When Ga2Si2O7 (C2/m, monoclinic) is calculated with TM, the theoretical band gap is 3.94 eV.